Computed values

With r2SCAN, we obtain for tetragonal Hg$_2$Mg$_2$S$_3$Te in P4mm a volume of 22.7 Å³ per atom.